Simulation summary

Crystal & Space group & System & Method & Cleavage energy [J/m2] \\
\hline
α-SnO & P4/nmm & two-dimensional crystal, 1L & LDA & 0.6 \\
Hg2PI & R3m & sheet, 3 layers & PBE+D3(BJ) & 0.3 \\
monoclinic MoW2S4Se2 & Cm & two-dimensional crystal, 1L & PET-OMat-S+D3(BJ) (machine-learned potential) & 0.5 \\
hexagonal WS2 & P6_3/mmc & two-dimensional crystal, 2-layer & PET-OMat-S+D3(BJ) (machine-learned potential) & 0.5 \\
3R-MoSe2 & R3m & sheet, 2 layers & PET-OMAD-S+D3(BJ) (machine-learned potential) & 0.9 \\
HfTiSe2Te2 & Pm & sheet, 2 layers & rev-vdW-DF2 & 0.4 \\
3R-MoTe2 & - & two-dimensional crystal, 1L & PBE+D2 & 0.5 \\
NbWS2Se2 & Cm & sheet, 1 layer & optB88-vdW & 0.5 \\